First-principles data

1. electron-induced loss of a singly charged iodine cation from gas-phase SiClBrI2 leaving neutral SiClBrI and 2 free electrons: CCSD(T)//ωB97X-D3(BJ) (remark: not checked against measurements) thermochemical threshold at 0 K 13.16 eV
2. amorphous phase of In-Ga-Zn-O with 5:1:6 cation stoichiometry, O atom (bonded to 1 Ga and 3 Zn; 2.69 Å from the defect) at interstitial H (charge +1; as a hydroxyl; nearest metals Zn at 2.4 Å, Zn at 2.5 Å, In at 2.5 Å, Zn at 2.5 Å and Ga at 2.6 Å): r²SCAN (remark: such values missed their lab check; a learned potential made the glass) C_Q(¹⁷O) -2.78 MHz, EFG tensor asymmetry 0.53
3. Si(OEt)4 adsorbed on α-cristobalite SiO2(101) with 4.9 single silanols per nm², coverage 0.61 per nm², intact: r2SCAN+rVV10 minimum H-bond length, surface O-H···O (H···acceptor distance) 1.73 Å, largest adsorption-induced change in C-O bond length 0.022 Å
4. the aqueous cleavage of the Si-O bond of Si(OH)3-OSi(OH)3 (a cluster model of SiO2) by water, 4 further explicit waters, in pure water, associative path: ωB97M-V/SMD//B3LYP-D4 (remark: this method missed its lab check) electronic energy of the reactant complex relative to the isolated reactants -74.4 kJ mol⁻¹, electronic energy of the first transition state (Si–O bond formation with 2 hydrogen transfers) with respect to the isolated reactants -3.7 kJ mol⁻¹, electronic energy of the intermediate adduct with respect to the isolated reactants -6.8 kJ mol⁻¹, E_elec(TS2, Si–O breaking and H transfer) − E_elec(separated reactants) 0.3 kJ mol⁻¹, electronic energy ΔE of the product complex referenced to the free reactants -56.1 kJ mol⁻¹
5. gaseous SbCl3(NH3), name: amminetrichloroantimony: ωB97X-D3(BJ) q_Hirshfeld(Sb) 0.46 e, least positive Hirshfeld partial charge among the chlorine atoms -0.24 e, maximum Hirshfeld partial charge among the Cl atoms -0.19 e, Hirshfeld partial charge of the ammonia ligand 0.16 e
6. reaction 1/2 TiSi2(s) + SiH2Cl2(g) → 2 Si(s) + 1/2 TiCl4(g) + H2(g): r2SCAN+rVV10//rev-vdW-DF2 (remark: this method missed its lab check, putting depositions too far uphill) reaction energy (electronic) -0.20 eV, Gibbs free energy change at 200 °C for gaseous reactants and products each at 1 bar -0.42 eV, Gibbs free energy change at 300 °C for gaseous reactants and products each at 1 bar -0.46 eV, Gibbs free energy change at 400 °C for gaseous reactants and products each at 1 bar -0.50 eV
7. Zr [P63/mmc], W_Zr at the (0001) I2 stacking fault: r²SCAN (remark: not checked against measurements; a lower structure may be missing) E_seg at the site nearest the fault plane, negative for binding -0.222 eV, minimum segregation energy among sites near the fault, negative if attractive -0.264 eV
8. nitrogen incorporated at one Si lattice site 1.4 Å beneath the NiSi2(111) surface (Si-terminated), N displaced from the lattice site after relaxation: r2SCAN+rVV10 on rescaled rev-vdW-DF2 geometries (remark: the same calculation in rev-vdW-DF2 missed its lab check on pure metals; metastable, as a structure with a displaced host atom lies lower) E_form(N_Si) with respect to NH3(g) − 3/2 H2(g) and solid Si 3.41 eV, energy of segregation from the corresponding site 4.6 Å deep to this site (negative if favorable) 0.09 eV